| Crystal | Symmetry | Case | Method | Result | experimental value |
|---|---|---|---|---|---|
| Al2Mo | P6422, #181 | - | DFT (r2SCAN) | density 5.459 g/cm³; mean distance to the nearest neighbour 2.650 Å; lattice constant a 4.822 Å; lattice constant c 6.793 Å; mean distance from the Mo site to its 10 nearest neighbours 2.731 Å | - |
| graphite (C) | P63/mmc | - | DFT (LDA) | reflectance at 589 nm 28.56 %; refractive index at 589 nm 2.609; extinction coefficient at 589 nm 1.258; refractive index at 193 nm 0.893; extinction coefficient at 193 nm 0.479 | refractive index 2.52 (graphite, at 550 nm, ellipsometry) |
| ilmenite TiNiO3 | R-3, #148 | under 8 GPa | DFT (r2SCAN) | hole mass (harmonic mean over directions) 1.544 m_e; largest spin moment on one atom 1.628 μB | TiNiO3 (R-3) at ambient pressure: ordered moment 2.3 μB (for Ni, neutron diffraction) |
| PbRhTiLi | F-43m, #216 | fixed LiZrRhPb cell | LDA (VWN) | computed band gap 0.9 eV | - |